Computed values

MACE-MPA-0 (machine-learned potential) gives MoPAs (Cmc21, orthorhombic) (-0.75% equibiaxial strain in (001)) an average volume per atom of 15.4 Å³ per atom.
LDA gives WScB2 (Amm2, orthorhombic) a N(E) within ~0.2 eV of EF of 0.339 states/eV per atom and an average vF of 4.811 10⁵ m/s.
mBEEF gives Sn4Se5S3 (Cm, monoclinic) (remark: doubtful) a reciprocal of the direction-averaged inverse hole effective mass of 0.835 m0.
PET-MAD-S 1.6 (machine-learned potential) predicts that Mg2RaTeS2 (Immm, orthorhombic) has a compression modulus of 46 GPa.
GGA-PBEsol predicts that ZnMg3Se4 (P4/mmm, tetragonal) has a formation enthalpy of -1.04 eV per atom.
GGA-PBEsol predicts that Zn5Au (P-62m, hexagonal) (under biaxial strain of -1.5% in the (0001) plane, other dimensions fixed) has a min. optical phonon freq. at Γ (imag. as negative) of 89.61 cm⁻¹.
LDA gives Zn2TaSb (I-4m2, tetragonal) a N(E) within ~0.2 eV of EF of 0.194 states/eV per atom and an average vF of 3.729 10⁵ m/s.
MACE-MPA-0 (machine-learned potential) gives L10 PdPt an average volume per atom of 15.7 Å³ per atom.
HSE06 gives ZnHgCd2Se4 (P-4m2, tetragonal) a computed Eg of 1.16 eV.
optB86b-vdW gives CsFrAt2 (P4/mmm, tetragonal) (+1.6% equibiaxial strain in (001)) an average volume per atom of 52.0 Å³ per atom.
GGA-PBEsol predicts that MgRu2Al3 (P4/mmm) (remark: without LO-TO splitting) has a highest optical phonon frequency at Γ of 419 cm⁻¹.
GGA-PBEsol predicts that AlZn2CuTe4 (I-42m, tetragonal) (remark: without LO-TO splitting) has a highest optical phonon frequency at Γ of 302 cm⁻¹.